First-principles data

PBEsol predicts that a two-dimensional structure of Sn3GeTe2S2Se4 (remark: doubtful: the cell and its end members may not have kept one structure) has a ΔE_mix vs. isostructural 2D Sn3GeS4Se4 and 2D Sn3GeTe4Se4 of 3.756 meV/atom.